Calculated properties

Ir$_{4}$CuPd$_{5}$ [P2/m] was studied in DFT (LDA), where its average DOS within approximately ±0.4 eV of the Fermi level equals 1.052 states/eV per atom and its ΔE$_{mix}$ vs. R$\bar{3}$m Ir$_{2}$Pd$_{3}$ and R$\bar{3}$m Ir$_{2}$Cu$_{3}$ equals -18.60 meV per atom.

CsLiSnBr4Cl2 [C2] was studied in DFT-PBEsol (remark: doubtful), where its hole effective mass (harmonic mean over directions) equals 3.361 m_e.

V6TaMo [P4/mmm] was studied in LAK, where its average DOS within approximately ±0.2 eV of the Fermi level equals 1.570 states/eV per atom.

Within DFT-r2SCAN, MoV$_{2}$C$_{2}$ [R$\bar{3}$m] is found to have a V/N of 11 Å^3/atom.